As measured, Au (fcc, Fm-3m) has a mean surface energy of 1.4 J/m² (solid surface tension). With LDA, we obtain for the (001) surface plane of tetragonal Au (gold) in I4/mmm, no. 139 (8.6 Å thick) (remark: doubtful: it includes the strain energy of another functional's geometry) a surface energy of 1.6 J/m^2.
Calculations on a (10-10)-oriented trigonal GaIn$_{5}$N$_{6}$ surface in P31m, no. 157 (5.2 Å thick) with r2SCAN+D3(BJ) (remark: doubtful: it includes the strain energy of another functional's geometry) yield a surface energy of 1.8 J/m^2.